First-principles data

## ZnPdDy (P-62m)
DFT (r2SCAN) results
ε″ (interband, 3 eV): 10
ε″ (interband, 5 eV): 6.1

## Sn3Ca5Sr2N2 (Cmmm)
DFT (r2SCAN) results
ε″ (interband, 0.5 eV): 11
ε″ (interband, 0.75 eV): 6.0
ε″ (interband, 1 eV): 5.1
ε″ (interband, 1.25 eV): 9.2
ε″ (interband, 1.5 eV): 16
ε″ (interband, 2 eV): 9.9

## PtFrP (P2_1/c)
r²SCAN+rVV10 results
ε″ (interband, 0.5 eV): 19
ε″ (interband, 0.75 eV): 15
ε″ (interband, 1 eV): 12
ε″ (interband, 1.25 eV): 14
ε″ (interband, 1.5 eV): 12
ε″ (interband, 2 eV): 8.7

## Zr2Zn3Al3 (Pmmm)
DFT (r2SCAN) results
ε″ (interband, 3 eV): 16
ε″ (interband, 5 eV): 14